Simulation summary

Compound  Case  Functional  Remark  Result
monoclinic HfO2, space group P21/c, doped with strontium (3.12% of cation sites) and containing 1.56% compensating oxygen vacancies  on a (111) polar-phase template at 0% epitaxial strain, in its own energetically favored orientation, one Hf31SrO63 quasirandom configuration  DFT (PBEsol)  not checked against measurements; the monoclinic phase is strongly distorted  mean static permittivity (at fixed strain) 25.9; static permittivity normal to the film (at fixed strain, with its long axis at about 55° to the film's normal, its twofold axis at about 55° to the film's normal and the normal within its acute angle) 21.2; mean optical permittivity 4.88; lowest principal static permittivity (at fixed strain) 16.3; middle principal static permittivity (at fixed strain) 23.1; highest principal static permittivity (at fixed strain) 38.3
ZrO2 in the polar orthorhombic Pca2_1 phase  (011) growth plane, 0% biaxial strain  DFT (PBEsol)  not checked against measurements  mean static permittivity (at fixed strain) 26.3; static permittivity normal to the film (at fixed strain) 28.2; mean optical permittivity 5.52; static permittivity along the long axis a (at fixed strain) 22.6; static permittivity along b (at fixed strain) 29.0; static permittivity along the polar axis c (at fixed strain) 27.4